First-principles data

Compound & System & Theory & Remark & Result \\
\hline
pristine Mo(110) & ordered monolayer of the alkyne C10H18 (R-C≡CH → RCC* + ½ H2, R = octyl), 3.58 molecules/nm², 1 per cell & r2SCAN+rVV10 on rev-vdW-DF2 geometries & this kind of calculation missed its lab check; such changes were mostly too negative & work function change upon coating -0.93 eV \\
bare m-HfO$_{2}$(001) surface & ordered monolayer of the amine C4H11N (R-NH2 → RNH2*, R = butyl), 2.53 molecules/nm², 2 per cell & optB88-vdW on rev-vdW-DF2 geometries & this kind of calculation missed its lab check; such changes were mostly too negative; includes a rearrangement of the surface & work function change upon coating (vacuum level shift, no band bending) -1.88 eV \\
bare m-ZrO$_{2}$($\bar{1}$11) surface & ordered monolayer of the phosphonic acid C6H7O3P (R-PO(OH)2 → RPO3H* + H*, R = phenyl, H* on a surface anion), 2.25 molecules/nm², 1 per cell & optB88-vdW on rev-vdW-DF2 geometries & this kind of calculation missed its lab check; such changes were mostly too negative; protons moved, so the layer isn't quite the equation's product & work function change upon coating (vacuum level shift, no band bending) -1.22 eV \\
pristine Ag(111) & ordered monolayer of the carboxylic acid C13H26O2 (R-COOH → RCOO* + ½ H2, R = dodecyl), 3.97 molecules/nm², 2 per cell & BEEF-vdW on rev-vdW-DF2 geometries & this kind of calculation missed its lab check; such changes were mostly too negative & work function change upon coating -0.20 eV \\